According to VASP (RPBE), Os(0001), 90 °C, 10000 Pa (remark: counted from water less hydrogen) has an energy of adsorbed O of 0.07 eV.